Computed values

According to r2SCAN+rVV10, the band of the twist of CH2 bonded to C and Si (mixed with the rock of CH3 bonded to C; the lower in wavenumber of 2 such; one mode per cell) at the reacting site after the step O-H* + Si(nPr)Cl3 → O-Si(nPr)Cl2* + HCl on OH-covered monoclinic HfO2(-111) (2.3 terminal OH nm⁻², 2.3 bridging OH nm⁻²) (cell area 1.3 nm²) (remark: not checked against measurements; the product may have lower forms) has an infrared intensity (per cell, field normal to the surface) of 0.1 km/mol. According to HSE06 hybrid DFT, a zirconium atom occupying an aluminum lattice site paired with a nitrogen vacancy (Zr_Al–V_N) in wurtzite aluminum nitride (charge -1, spin 1/2, about Cs symmetry, nucleus: Al with 3 N at 1.92 to 1.95 Å, 2.85 Å from the atom with the most spin, mean of 2 alike) has a quadrupole coupling eQVzz/h of ²⁷Al of -4.83 MHz, a field-gradient asymmetry η of 0.33, a net spin on the atom (in its Voronoi cell) of 0.143 electrons, a net s spin on the atom (in its PAW sphere) of 0.021 electrons, a net p spin on the atom (in its PAW sphere) of 0.029 electrons and a net d spin on the atom (in its PAW sphere) of 0.005 electrons. According to ωB97M-V/SMD//B3LYP-D4 with no outer waters, aqueous [Mn(C4H3O6)(H2O)3]⁻ (octahedral, sextet, ligand bound by 1 alcohol O and 2 carboxyl O, protonated at alcohol O; ligand, in any protonation state: L-tartrate) has an intrinsic atomic orbital charge on Mn of 1.42 e, an intrinsic atomic orbital charge on the L-tartrate ligand of -2.64 e, a mean intrinsic atomic orbital charge per water ligand of 0.07 e, an intrinsic atomic orbital charge on the most positive H of 0.430 e and a spin population on Mn of 4.78. According to HSE06 on r2SCAN+rVV10 geometries, Lu-substituted wurtzite GaN (33.3% cation-site substitution) ((0001) film, biaxial strain ε = +2%, one quasi-random cation arrangement in a Ga32Lu16N48 cell) (remark: this method missed its lab check) has a calculated band gap (counting any defect levels) of 2.91 eV. At the r2SCAN ΔSCF on r2SCAN+rVV10 geometries level, an O atom (bonded to Mo, and to Si of the surface; O-Mo 1.89 Å, O-surface Si 1.68 Å) of intact adsorbed MoO2Cl2 on bare Si(100) p(2×2) surface with tilted dimers (surface concentration Γ = 0.85 nm⁻²) (remark: not checked against measurements; at best metastable, as a reacted form is lower; less sure, as electrons probably drifted into a level that the hole pulls down) shows a core-level O 1s binding-energy shift (relative to O bonded to Mo in gaseous MoO2Cl2) of -2.18 eV and a final-state (screening) part of the O 1s shift (relative to O bonded to Mo in gaseous MoO2Cl2) of -1.95 eV. At the RPBE on r2SCAN+rVV10 geometries level, a short-circuited CoSi2(001)/ZrO2(001)/CoSi2(001) capacitor with a ferroelectric Pca2_1 film and Co-terminated electrodes (8-cation-layer film, CaF2-type CoSi2 electrodes strained to the film's lattice, monodomain, sharp interfaces, polarization referenced to the cubic fluorite phase) (remark: the same calculation in HSE06 missed its lab check) shows an electron barrier (interface that the polarization points away from) of 1.13 eV, an electron barrier (interface that the polarization points toward) of 2.57 eV and a hole barrier (interface that the polarization points toward) of 1.39 eV. According to r2SCAN+rVV10, a loss peak (mostly the symmetric C-H stretch of CH3 bonded to C) in the infrared difference spectrum (after less before, reacting groups only, field normal to the surface, 20 cm-1 line width) of the step O-H* + O-Ru(EtCp)* → (O)2Ru* + EtCpH (earlier: Ru(EtCp)(dmpd) binds at O-H and loses dmpd as Hdmpd; dmpd = 2,4-dimethylpentadienyl) on amorphous SiO2 with 4.1 OH per nm² (1.5 nm² cell) (remark: not checked against measurements; one small patch, and a learned potential made the glass; the product may have lower forms) has an infrared intensity lost (per cell, as that of one line of the same height) of 5.9 km/mol. According to r2SCAN meta-GGA, an aluminum atom occupying a scandium lattice site paired with a zirconium atom occupying a scandium lattice site (Al_Sc–Zr_Sc) in cubic scandium oxide in Ia-3, #206 (charge 0, C1 symmetry, atom: the defect's Al, with 6 O as neighbours) has an on-site force constant (stiffest axis, with all other atoms held) of 17.8 eV/Å², an on-site force constant (middle axis, with all other atoms held) of 13.5 eV/Å² and an on-site force constant (softest axis, with all other atoms held) of 11.2 eV/Å². At the HSE06-D3(BJ) level, the band of the C-H stretch of CH3 bonded to N (the 2nd highest in wavenumber of 3 such; 2 modes per cell) at the reacting site after the step SiMe3(NMe2) → SiMe3* + NMe2* on bare MgO(100) (1.4 nm² cell) (remark: the product may have lower forms) shows a mean length of the stretching bonds of 1.108 Å. According to r2SCAN+rVV10//rev-vdW-DF2, (CH3)2NNH2* → N(CH3)2* + NH2* on Mo(110) precovered with 10.7 F atoms/nm² (surface cell area 1.12 nm²) (remark: the same calculation in rev-vdW-DF2 missed its lab check on clean surfaces' barriers; the layer rearranges into a higher form than its reference, and a lower one may exist; the layer has a lower arrangement that the search missed) has an activation barrier from the adsorbed reactant of 0.64 eV. According to DD-PBE0 on HSE06 geometries, Al on Ti's site next to interstitial H in tetragonal SrTiO3 in I4/mcm (charge +1, spin 1/2, about C1 symmetry, nucleus: O with 1 H at 1.82 Å, 1 Al at 1.89 Å, 1 Ti at 2.22 Å and 3 Sr at 2.71 to 2.86 Å, 2.37 Å from the atom with the most spin) (remark: some of the distortion may be the host's own) has an isotropic ¹⁷O hyperfine coupling a of -38.0 MHz, an axial ¹⁷O hyperfine coupling b (A∥ = a + 2b) of -64.7 MHz, a quadrupole coupling eQVzz/h of ¹⁷O of -6.46 MHz and a net spin on the atom (in its Voronoi cell) of 0.412 electrons. At the PBEsol ΔSCF on r2SCAN geometries level, B on C's site next to vanadium (V, which isn't a vacancy) on Si's site in 4H-SiC in P63mc (4H polytype, charge 0, on the C site with 4 Si at 1.89 Å and the Si site with 4 C at 1.88 to 1.89 Å, atom: C with 3 Si at 1.88 to 1.89 Å and 1 V at 1.94 Å, 1.9 Å from the defect) (remark: such values missed their lab check) shows a core-level C 1s binding-energy shift (relative to the same site in the perfect crystal) of -0.20 eV and a core-level C 1s binding-energy shift (relative to the mean over C's sites in the perfect crystal) of -0.22 eV. According to r2SCAN+rVV10, the reaction O(surface) + 2 HCl(g) → 2 Cl(surface) + H2O(g) on α-MoO3(010) (initially bare) after replacement of 5.4 O/nm² with 2 Cl per O (1.29 nm² surface cell) (remark: not checked against measurements; a rebuilt layer, which a real surface needn't reach; the slab may be too thin) has a mean reaction energy (from zero up to this coverage) of -0.20 eV and a mean reaction energy (from 3.1 per nm² up to this coverage) of -0.43 eV. At the r2SCAN+rVV10 level, the reaction O-H* + AlMe3 → O-AlMe2* + CH4 (first ligand exchange) on hydroxylated wz-ZnO ((10-10)) with surface densities of 3.0 terminal OH, 3.0 bridging OH and 3.0 H2O per nm² (1.34 nm² surface cell) (remark: not checked against measurements) shows an adsorption energy before reaction (negative if bound) of -1.61 eV, a reaction energy (from the separated reactants to the separated products) of -3.12 eV, a reaction energy (from the separated reactants to the adsorbed products, before desorption) of -3.36 eV and a desorption energy of the gaseous product of 0.24 eV. At the rev-vdW-DF2 level, inward F diffusion at W(110) (10.5 F/nm² adlayer (6/cell), weakest-bound atom, subsurface ≤ 2.15 Å deep → 2.15–4.3 Å deep, most stable site of each range, rest on the surface) (remark: not checked against measurements; the saddle leads to a state with another adatom moved; not the effective barrier, as the route passes a lower minimum that would trap the atom) shows an energy of the saddle point relative to the starting site (without zero-point energy) of 1.78 eV. According to r2SCAN ΔSCF, a Mo atom (bonded to 1 O at 2.07 Å and 8 Mo at 2.58 to 3.23 Å; 2.5 Å from the defect's centre; in the electrode's outer plane) at an O vacancy (1.2 Å outside the electrode's outer plane) in a stack of a-Al2O3 between two Mo(110) contacts (6.2 extra O/nm²) (remark: atoms' shifts narrowly missed their lab check; one small model of the interface; the stack has a lower, rebuilt form) has a core-level Mo 3d5/2 binding energy (from the Fermi level, calibrated to one measured line) of 228.02 eV and a core-level Mo 3d binding-energy shift (relative to the mean line inside the electrode without the defect) of -0.05 eV. At the transition-state theory on HSE06-D3(BJ)//r2SCAN+rVV10 level, the reaction O-Co(C5H5)* + H2O → O-Co(OH)* + CpH (co-reactant's ligand exchange; following O-H* + CoCp2 → O-Co(C5H5)* + CpH; the grafted Co is bonded to one O and two OH of the surface) on hydroxylated α-Al2O3(0001) with 15.3 bridging OH/nm² (1.37 nm² surface cell) (remark: r2SCAN+rVV10 missed its lab check on barriers; a higher saddle may lie on the way; the products lie above the transition state; the reference surface isn't in its lowest form; the reference surface relaxed to a lower form; the surface rearranged as it relaxed) shows a log10 of the rate of crossing the barrier in s⁻¹ (from the gas at 1 Torr, per free site, 100 °C) of -5.4, a log10 of the rate of crossing the barrier in s⁻¹ (from the gas at 1 Torr, per free site, 200 °C) of -3.8, a log10 of the rate of crossing the barrier in s⁻¹ (from the gas at 1 Torr, per free site, 300 °C) of -2.8, a log10 of the rate of crossing the barrier in s⁻¹ (from the gas at 1 Torr, per free site, 400 °C) of -2.1, a log10 of the rate constant of crossing the barrier in s⁻¹ (from the adsorbed state, 100 °C) of -2.9 and a log10 of the rate constant of crossing the barrier in s⁻¹ (from the adsorbed state, 200 °C) of 0.3. At the ωB97M-V/SMD//B3LYP-D4 level, the transition state in the aqueous oxidation of the Ge-Ge bond of GeH(GeH3)(SiH3)-GeH3 (a cluster model of SiGe) by peracetic acid (3 further explicit waters, etchant at 1 mol/L, one-step oxidation; at this point: 2 Ge-O bonds form, Ge-Ge breaks, O-O breaks and H transfer) (remark: probably too high, as this functional overestimates saddles with a long O-O bond) shows a Ge-Ge Wiberg bond order (bond to the leaving group) of 0.72, an intrinsic atomic orbital charge on the central Ge of 0.06 e, an intrinsic atomic orbital charge on the leaving Ge of 0.39 e and a Ge-O Wiberg bond order (forming bond) of 0.23. According to r2SCAN on HSE06 geometries, a technetium atom occupying a tin lattice site (Tc_Sn) in rutile tin dioxide (charge 0, spin 3/2, about D2h symmetry, nucleus: Sn with 6 O at 2.06 to 2.07 Å, 3.71 Å from the atom with the most spin, mean of 4 alike, the lower in isotropic coupling's size of 2 such) has a net spin on the atom (in its Voronoi cell) of 0.004 electrons. At the rev-vdW-DF2 with HSE06 band edges level, interstitial argon (Ar_i) in Al4Sb3As in P-43m, #215 (ordered compound, μi set to the pure elements) (remark: a lower state may be missing; not checked against measurements) shows a formation energy with Fermi level in mid gap of 3.05 eV and a most stable charge with Fermi level in mid gap of 0.00 e. At the PBE0-D3(BJ)//ωB97X-D3(BJ) (ωB97X-V for some structures) level, a ligand-transfer intermediate in the gas-phase reaction WOF4 + Al(C2H5)3 → WO(C2H5)F3 + Al(C2H5)2F (on the singlet surface, new bonds made with the old ones still present) (remark: not checked against measurements) shows an enthalpy at 298 K relative to the separated reactants of -66.8 kJ/mol. According to RPBE on rescaled r2SCAN geometries, interstitial fluorine (F_i) in tungsten disilicide in I4/mmm, #139 (lowest-energy site, F referenced to gas-phase F2) (remark: not checked against measurements) has a solution energy (without zero-point energy) of 3.20 eV and a solution energy (with zero-point energy from r2SCAN) of 3.24 eV. According to r2SCAN + T-matrix and Boltzmann transport, Sb on Zn's site in zinc-blende ZnSe in F-43m (charge +1, no free-carrier scattering, 1e20 defects/cm³) (remark: this method missed its lab check on dopants that give free carriers) has a lattice thermal conductivity at 300 K (with only the defect's mass change) of 16.0 W/(m K). At the PBE0-D3(BJ)/SMD//B3LYP-D4 level, the CH3C(O)OOH + Ge(GeH3)3(OGeH3) reaction yielding CH3COOH + Ge(GeH3)2(OGeH3)2 in water (1 M in pure H2O, no dissociation, no explicit solvent waters) (remark: checked against only a few measurements) shows a Gibbs energy of reaction at 25 °C of -348.7 kJ/mol. At the r2SCAN meta-GGA level, Ge migration by the interstitial mechanism in rhombohedral LaAlO3 in R-3c (path: the lowest for long-range travel, charge 0) (remark: rough, as the host's stress is far from linear; depends on the cell's size; a rival form or path lies close; not checked against measurements) shows a migration volume (positive if pressure raises the barrier) of 13.9 Å³, a slope of the migration barrier with tensile biaxial strain in the (001) plane of -312 meV/%, a slope of the migration barrier with tensile strain under uniaxial stress along [100] (minimum over orientations) of -180 meV/% and a slope of the migration barrier with tensile strain under uniaxial stress along [100] (maximum over orientations) of 53 meV/%. According to ωB97M-V//ωB97X-D3(BJ), the gas-phase ligand exchange Zr(N(CH3)2)4 + AlCl3 → Zr(N(CH3)2)3Cl + Al(N(CH3)2)Cl2 (remark: not checked against measurements) has a reaction enthalpy at 298 K of -69.5 kJ/mol, a Gibbs energy of reaction at 100 °C and 1 bar of -68.8 kJ/mol, a Gibbs energy of reaction at 200 °C and 1 bar of -69.2 kJ/mol, a Gibbs energy of reaction at 300 °C and 1 bar of -69.6 kJ/mol and a Gibbs energy of reaction at 400 °C and 1 bar of -70.1 kJ/mol. At the r2SCAN ΔSCF on HSE06 geometries level, a Hf atom (bonded to 6 O at 2.06 to 2.23 Å; 1.9 Å from the defect's centre; 1.5 Å into the monoclinic HfO2 from the interface) at an O vacancy (charge +1; spin moment 1 μB; 0.7 Å into the monoclinic HfO2 from the interface) in a stack of m-phase HfO2(001) on an amorphous SiO2 layer (remark: atoms' shifts narrowly missed their lab check; one small model of the interface; the mean of any spin-split line; includes a move of the unpaired electrons, which photoemission may not show; the frozen core made Hf's shifts 21% too large in test molecules) shows a core-level Hf 4f binding-energy shift (relative to the same atom without the defect) of 0.39 eV. According to r2SCAN+rVV10, a bilayer of α-In2Se3-type Al2Te3 (fourfold side down) on α-In2Se3-type Al2Te3 (fourfold side up) sliding from AcBbA BaAcB to AcBbA CbBaC stacking (atomic planes listed from the bottom, A/B/C for anions and a/b/c for cations) (remark: not checked against measurements) has a lattice constant (fixed at the lone layer's) of 4.085 Å, a magnitude of the electrostatic potential step across a lone α-In2Se3-type Al2Te3 layer on this lattice of 1.431 V, an interlayer binding energy (in AcBbA CbBaC stacking) of 14.67 meV/Å² and a peak interlayer shear stress (out of AcBbA CbBaC stacking) of 267 MPa. At the PW6B95-D3(BJ)//ωB97X-D3(BJ) level, gas-phase ligand exchange between PtF6 and BCl3 to form PtClF5 and BCl2F (remark: not checked against measurements; strong spin-orbit coupling is left out) shows a transition-state enthalpy at 298 K (relative to the separated reactants, triplet path, step 2 of 2) of -52.9 kJ/mol. According to HSE06 hybrid DFT, an aluminum atom occupying a zirconium lattice site paired with a tungsten atom occupying a hafnium lattice site (Al_Zr–W_Hf) in HZO in Pc, #7 (polar orthorhombic phase, Hf and Zr in alternate (001) planes, charge 0, spin 1/2, about C1 symmetry, nucleus: Al with 5 O at 1.81 to 2.06 Å, part of the defect, 3.86 Å from the atom with the most spin) (remark: the isotropic part lacks core polarization) has a principal ²⁷Al hyperfine value (smallest in size) of -0.13 MHz, a principal ²⁷Al hyperfine value (middle in size) of -0.16 MHz and a principal ²⁷Al hyperfine value (largest in size) of 0.89 MHz. At the RPBE level, Cl diffusion along the coincidence interface between Rh (111) and the Al-terminated (0001) face of α-Al2O3 (3:1 surface unit cells, twist angle 30°, in-plane strain in Al2O3 of -2.2% and -2.2%) (remark: the same calculation in r2SCAN missed its lab check; an idealized interface; the cell's two interfaces act on each other across the thin layer) shows a segregation energy from its most stable site in bulk Rh (negative if bound) of -2.06 eV. At the harmonic transition-state theory on optB88-vdW//rev-vdW-DF2 level, the reaction Ir(EtCp)(cod)* → Ir(cyclo[C(CHCH3)CHCHCHCH])(cod)* + H* on Ir(211) precovered with 7.7 NH per nm² (1.82 nm² cell, cod: 1,5-cyclooctadiene) (remark: the same calculation in rev-vdW-DF2 missed its lab check on clean surfaces' barriers; an adsorbed state may be short-lived; may be too fast, as any rise to the separated fragments isn't counted) shows a log10 of the forward rate constant in s⁻¹ (200 °C) of -1.6, a log10 of the forward rate constant in s⁻¹ (300 °C) of 1.0 and a log10 of the forward rate constant in s⁻¹ (400 °C) of 2.8.